Simulation summary

crystal & space group & system & method & remark & static relative permittivity & observed \\
\hline
Mg2 S2 Se3 Te1 Zn4 & C2, No. 5 & - & GGA-PBEsol & - & 9 & - \\
Br2 Hg1 I2 Li2 & P1, No. 1 & - & GGA-PBEsol & - & 7 & - \\
beta-gallium nitride & - & -1.2% biaxial strain parallel to (110) & PBEsol+D3(BJ) & - & 10 & unstrained GaN (zincblende, F-43m): static permittivity 9.3 \\
RbAgSi2 & P4/mmm & - & GGA-PBEsol & doubtful & 7 & - \\
B2 Ba1 Ge1 O6 & R-3, No. 148 & uniaxially strained by +1.5% along [0001] & r²SCAN & - & 10 & - \\
Cd1 Cu2 Hf1 Se2 Te2 & Fmm2, No. 42 & (001) in-plane biaxial strain of +1%, no out-of-plane cell relaxation & GGA-PBEsol & doubtful & 14 & - \\
Mg1 O5 Si1 Zr1 & Cc, No. 9 & - & GGA-PBEsol & - & 13 & - \\
Ba2TeH2 & P-3m1 & at 8 GPa & BLYP & - & 9 & - \\
GaSbO4 & P2/c & - & GGA-PBEsol & - & 14 & - \\
ordered Mg0.75Zn0.25O & Pm, No. 6 & - & r²SCAN & - & 6 & - \\
Ga1 I1 O6 Pb1 & P312, No. 149 & - & GGA-PBEsol & - & 18 & - \\
orthorhombic perovskite strontium zirconate & Pnma, No. 62 & - & r²SCAN & - & 36 & static permittivity 30 (perovskite, ceramic) \\
Hf1 O3 Zn1 & R-3, No. 148 & - & GGA-PBEsol & - & 21 & - \\
ordered Al0.5In0.5O & I4mm, No. 107 & uniaxially strained by +2% along [110] & r2SCAN+D4 & - & 9 & - \\
Ca2 Te4 Th1 & Cmmm, No. 65 & - & GGA-PBEsol & - & 14 & - \\
Ag3 Fr1 S2 & C2/m, No. 12 & - & r²SCAN & - & 6 & - \\